Simulation summary

MACE-MPA-0+D3(BJ) (machine-learned potential) gives SrCu2O2 in I41/amd (+3% biaxial strain in the (100) plane) an energy relative to the unstrained cell of 13.17 meV/atom and a mean in-plane stress, positive in tension of 4.507 GPa.
PBEsol gives Mg2Ir2Ga3 in C2/m, #12 ((001) in-plane biaxial strain of +1.2%) (remark: doubtful) an energy relative to the unstrained cell of 1.859 meV/atom.
MACE-MPA-0 (machine-learned potential) predicts that W2B in I4/mcm, #140 (-2.25% [001] uniaxial strain, lateral dimensions fixed) has an energy relative to the unstrained cell of 10.45 meV/atom and a uniaxial stress, positive in tension of -12.62 GPa.
PET-OMat-S (machine-learned potential) predicts that Ni5Sn in Cmmm, #65 (+3% biaxial (001) strain at constant perpendicular cell length) has an energy relative to the unstrained cell of 23.41 meV/atom and a mean in-plane stress, positive in tension of 9.533 GPa.